amorphous phase of InGaZnO₄ (3 K/ps quench), O atom (bonded to 2 Ga and 1 Zn; 3.73 Å from the defect) at interstitial H (charge -1; as a hydroxyl; nearest metals Ga at 2.4 Å, In at 2.4 Å, Zn at 2.4 Å, In at 2.7 Å and Ga at 3.4 Å); r2SCAN (remark: such values missed their lab check; a learned potential made the glass; metals trap two of the electrons, and in HSE06 such forms are almost never as stable as charge +1; includes a lasting rearrangement of the glass); ¹⁷O QCC (C_Q) -3.55 MHz; quadrupole asymmetry parameter η 0.78